Simulation summary

CdCl2-type cadmium(II) bromide [R-3m] was studied in PBE0@PBE, where its theoretical minimum direct band gap equals 4.756 eV. In experiments on it, the band gap is 4.5 eV.
Rh$_2$P (dirhodium phosphide) [Pnma] (using the Co$_2$P cell parameters) was studied in vdW-DF-C09, where its density of electronic states g(E) within roughly 0.4 eV on either side of the Fermi level equals 0.438 states/eV per atom.